DFT results

Formula & Symmetry & Case & Method & Result \\
\hline
EuYBrF4 & Pmma & - & r2SCAN+U, with Eu²⁺ and U = 5 eV & position of the lowest unoccupied 4f level (r2SCAN+U) 12.4 eV; energy position of the topmost occupied 4f state from r²SCAN+U 1.8 eV \\
EuPO$_3$ & P$\bar{3}$m1 & - & r2SCAN+U, with Eu²⁺ and U = 5 eV & position of the lowest unoccupied 4f level (r2SCAN+U) 11.8 eV; energy position of the topmost occupied 4f state from r²SCAN+U 1.1 eV \\
CaEu$_2$H$_6$ & P$\bar{6}$ & - & r2SCAN+U, with Eu²⁺ and U = 5 eV & position of the lowest unoccupied 4f level (r2SCAN+U) 11.3 eV; energy position of the topmost occupied 4f state from r²SCAN+U 1.2 eV \\
EuSO4 & Pnma & - & r2SCAN+U, with Eu²⁺ and U = 5 eV & position of the lowest unoccupied 4f level (r2SCAN+U) 13.4 eV; energy position of the topmost occupied 4f state from r²SCAN+U 2.4 eV \\
Eu$_2$FeH$_6$ & Fm$\bar{3}$m & - & r2SCAN+U, with Eu²⁺ and U = 5 eV & position of the lowest unoccupied 4f level (r2SCAN+U) 10.0 eV; energy position of the topmost occupied 4f state from r²SCAN+U -0.3 eV \\
Eu(PF$_6$)F & R3 & - & r2SCAN+U, with Eu²⁺ and U = 5 eV & position of the lowest unoccupied 4f level (r2SCAN+U) 14.0 eV; energy position of the topmost occupied 4f state from r²SCAN+U 2.9 eV \\
EuB2O4 & Pbcn & - & r2SCAN+U, with Eu²⁺ and U = 5 eV & position of the lowest unoccupied 4f level (r2SCAN+U) 13.6 eV; energy position of the topmost occupied 4f state from r²SCAN+U 3.0 eV \\
EuSi(PO$_4$)$_2$ & C2/m & - & r2SCAN+U, with Eu²⁺ and U = 5 eV & position of the lowest unoccupied 4f level (r2SCAN+U) 13.1 eV; energy position of the topmost occupied 4f state from r²SCAN+U 2.3 eV \\
EuTa$_2$O$_6$ & P4/mmm & - & r2SCAN+U, with Eu²⁺ and U = 5 eV & position of the lowest unoccupied 4f level (r2SCAN+U) 12.7 eV; energy position of the topmost occupied 4f state from r²SCAN+U 2.0 eV \\
LiEuInS$_3$ & Cmcm & - & r2SCAN+U, with Eu²⁺ and U = 5 eV & position of the lowest unoccupied 4f level (r2SCAN+U) 10.2 eV; energy position of the topmost occupied 4f state from r²SCAN+U -0.2 eV \\
SrCeSc$_2$O$_6$ & Pmc2$_1$ & U: 5, valence: 4 & r2SCAN+U, with Ce⁴⁺ and U = 5 eV & position of the lowest unoccupied 4f level (r2SCAN+U) 2.3 eV \\
EuB2O3F2 & P321 & - & r2SCAN+U, with Eu²⁺ and U = 5 eV & position of the lowest unoccupied 4f level (r2SCAN+U) 13.4 eV; energy position of the topmost occupied 4f state from r²SCAN+U 2.6 eV \\